* ScTi8Cl18 [P2/m]: r2SCAN+U+rVV10 calculated band gap 0.37 eV
* K3P7S19 [P1]: r2SCAN magnetic moment 0.00 μB per atom
* Ba4CdS5 [I4/m]: r2SCAN formation energy -2.00 eV per atom
* Li2BeCl4 [I-42m]: DD-r2SCANH excess of the least direct gap over the band gap by DD-r2SCANH 0.06 eV
* Hf3CoRh2As3 [P3m1]: HSE06 calculated least direct gap 1.31 eV
* Li5Mn2CoP2H4 [Fmmm]: r2SCAN volume 11.8 Å³ per atom
* Er2Cl3 [C2/m]: vdW-DF3-opt2 density 6.01 g/cm³, energy above competing phases -44 meV/atom
* CdPa2O6 [I41/amd]: r2SCAN density 7.10 g/cm³, cohesive energy 6.60 eV/atom